First-principles data

Task: estimate the HSE12s result for Au2Sn2Sb [Cmc21].
Answer: calculated Eg 0.00 eV

Q: What does r²SCAN give for the (100) surface of In5GaAs2Sb4 [C2] (6.7 Å film)?
A: The calculated Eg is 0.49 eV.

Q: What does HSE06 give for the (110) surface of W2IrRh [P4/mmm] (5.8 Å film)?
A: The calculated Eg is 0.00 eV.

Task: estimate the HISS result for the (100) surface of Hf2Zr3C5 [C2/m] (4.7 Å film).
Answer: calculated Eg 0.00 eV